Calculated properties

monoclinic Li$_{4}$MoO$_{5}$ in C2/c, monoclinic; r2SCAN+U; energy of formation: -2.23 eV/atom
Hg2TaNbH2S4 in P-6m2; r2SCAN+rVV10; energy of formation: -0.78 eV/atom
cubic FeBe$_{4}$Si in F$\bar{4}$3m, cubic; DFT-r2SCAN; energy of formation: -0.16 eV/atom
tetragonal Zr$_{3}$GeO$_{8}$ in I$\bar{4}$2m, tetragonal; DFT-HSE06; energy of formation: -3.12 eV/atom